DFT results

Calculations on trigonal MoWSi2C4 (space group P3m1) (+2% strain applied along the [0001] axis) with SCAN yield a density of states within about 0.2 eV of the Fermi energy of 0.397 states/eV per atom.